Task: estimate the r2SCAN+rVV10 result for the reaction Si-H + H2 → Si-H + H2 of one molecule with one Si-H bond in amorphous SiC:H with a hydrogen content of 42 at.% (simulation cell Si40C44H60) (at one 1.5 Å bond picked for a low product, with the attacked Si bonded to 1 H and 3 C, and the leaving H to 1 Si, in the product) (remark: the glass is a bond-switching model).
Answer: distance from the molecule-derived attacking H to the attacked Si site 1.50 Å